Simulation summary

Compound & Case & Method & Remark & Surface-normal component of the infrared intensity per cell [km/mol] \\
\hline
otherwise H-passivated Si(001)-(2×1) surface & band of the bend of SiH bonded to Ge and two Si (2 modes per cell) at the reacting site after the step GeH4(g) → GeH3* + H* (at the two atoms of one dimer (bare Si and bare Ge)), cell covering 2.4 square nanometres & rev-vdW-DF2 & not checked against measurements; the product may have lower forms & 0.6 \\